DFT results

NiPdSi2 (Pmc21), (010) surface plane, 11.9 Å film; LDA; electronic density of states near the Fermi level (within about 0.2 eV) 0.471 states/eV per atom